We ran HSE06-D3//r²SCAN+rVV10 on SiMe3Cl adsorbed on fluorinated α-Al2O3(0001), with 15.3 bridging F per nm² (molecular adsorption, coverage 0.73 nm⁻²) (remark: not checked against measurements) and found that its energy of adsorption, negative when adsorption is favorable is -0.43 eV.
We ran DFT-HSE06 on germanium incorporated on the antimony sublattice (Ge_Sb) in AlSb (F-43m) (atoms exchanged with reservoirs of the pure elements) (remark: not checked against measurements) and found that its formation energy with the Fermi level at midgap is 0.56 eV, its preferred defect charge q with the electron chemical potential at mid-gap is -1 e and its energy of formation for net charge -1 with the electron chemical potential at the VBM is 1.44 eV.
We ran PBE0-D3(BJ)//ωB97X-D3(BJ) on the gas-phase ion-pair formation e⁻ + Si(iPr)Cl3 → SiCl3⁻ + iPr⁺ + e⁻ (remark: not checked against measurements) and found that its thermochemical threshold Eth(0 K) is 8.12 eV.
When the product complex of the gas-phase silylation Ni(CH2CHCH2)2 + SiH4 → Ni(CH2CHCH2)(SiH3) + CH3CHCH2 (singlet) is calculated with PW6B95-D3(BJ)//ωB97X-D3(BJ) (remark: not checked against measurements), the enthalpy minus the summed enthalpies of the isolated reactants, all at 298 K is -49.4 kJ/mol.
We ran ωB97M-V//ωB97X-D3(BJ) on gaseous NEt3 (name: triethylamine) and found that its energy of the relaxed cation relative to the cation at the neutral geometry is -0.63 eV.
We ran DFT-r2SCAN on Pt in solid solution in Ti5Si3 (P63/mcm) (rich limits from the elemental reference phases or the onset of spontaneous vacancy formation, neglecting secondary compound phases) (remark: not checked against measurements; a lower electronic state may exist) and found that its activation energy for interstitial diffusion at equilibrium under Ti-rich conditions, referenced to the most stable site is 2.37 eV and its activation energy for interstitial diffusion at equilibrium under Si-rich conditions, referenced to the most stable site is 1.53 eV.
When the gas-phase dissociative electron attachment e⁻ + Mo(O)EtCl → MoOCl + C2H5⁻ is calculated with r²SCAN-D4//ωB97X-D3(BJ) (remark: not checked against measurements; a ground state's spin is unsure), the thermochemical threshold Eth(0 K) is 2.84 eV.
We ran B2GP-PLYP-D3(BJ)//ωB97X-D3(BJ) on the gas-phase dissociative electron attachment e⁻ + SiEtF → SiF⁻ + C2H5 (remark: not checked against measurements) and found that its thermochemical threshold Eth(0 K) is 2.18 eV.